crystal; symmetry; theory; minimum B–S interatomic distance [Å]; nearest-neighbour S–S distance [Å]; minimum Ta–S interatomic distance [Å]; minimum Rb–S interatomic distance [Å]
Ta2Rb3BS11; Cc, monoclinic; r²SCAN+rVV10; 1.81; 2.07; 2.21; 3.25